DFT results

- hexagonal GeO₂: HSE06@PBE calculated electronic band gap 5.03 eV; vs experiment: band gap = 6.6 eV (hexagonal, quartz type)
- ScAl₂In₃N₆ (C2/m), (010) surface, 14.1 Å film: vdW-DF2 work function Φ 4.91 eV